Computed values

When the gas-phase abstraction SiHCl3 + OH → SiCl3 + H2O is calculated with PW6B95-D3(BJ) on a saddle from the learned potential OrbMol-v2 (remark: not checked against measurements; DFT didn't confirm this saddle), the relative electronic energy of the doublet TS (separated reactants = 0) is -7.6 kJ/mol.
When the gas-phase oxygen transfer RhCp + N2O → RhOCp + N2 is calculated with ωB97M-V on a saddle from the learned potential OrbMol-v2 (remark: not checked against measurements; DFT didn't confirm this saddle), the Eel(TS) − ΣE_el(isolated reactants) for the singlet path is 8.5 kJ/mol.